Task: estimate the r2SCAN result for the (101) surface of Ti4Ta5O (Immm).
Answer: work function 4.29 eV